SnGe₂C₂Si₇ (Cm) was studied in PBEsol, where its energy of mixing from SnGe4Si7 and SnC4Si7 in the Cm structure equals 42.59 meV/atom.